ilmenite-type LiTaO₃ in R-3, neutral Ta vacancy, relative to the pure elements, supercell of 40 atoms
functional: MACE-MPA-0 (machine-learned potential)
E_f: 15.31 eV

ordered CuGa₀.₅Al₀.₅S₂ in I-4, neutral Cu vacancy (site 1 of 2), biaxially strained by +2.25% in the (001) plane, cell of 32 atoms
functional: optB88-vdW
remark: doubtful: the moment doesn't fit the electron count, so bands are partly filled on this k-mesh
total spin magnetic moment of the cell: 0.757 μB
maximum site-projected spin moment: 0.064 μB

Sb₂InP₃ in P-6m2
functional: PET-MAD-S 1.6 (machine-learned potential)
volume: 26.1 Å³ per atom

Fe7Co5Pt2 in Cmmm
functional: MACE-MPA-0 (machine-learned potential)
volume: 12.5 Å³ per atom